DFT results

## MgZn3S4 (space group P-43m)
r2SCAN results
formation energy: -1.1 eV/atom

## HgB2C8N8 (space group P-3m1)
r2SCAN results
remark: doubtful: it includes the strain energy of another functional's geometry
formation energy: 0.3 eV/atom